Simulation summary

## RbH2IBr2 in Cm, gap: HSE06, wavelength: 589, thickness: 500
PBE with spin-orbit coupling, by independent particles and with the shift to HSE06's gap results
electronic permittivity by independent particles with spin-orbit coupling: 3.16

## CsRbPb2Br6 in I-42m, gap: HSE06, wavelength: 589, thickness: 500
PBE with spin-orbit coupling, by independent particles and with the shift to HSE06's gap results
electronic permittivity by independent particles with spin-orbit coupling: 4.79

## Pb3MgNb2O9 in P-3m1, gap: HSE06, wavelength: 589, thickness: 500
PBE with spin-orbit coupling, by independent particles and with the shift to HSE06's gap results
electronic permittivity by independent particles with spin-orbit coupling: 6.67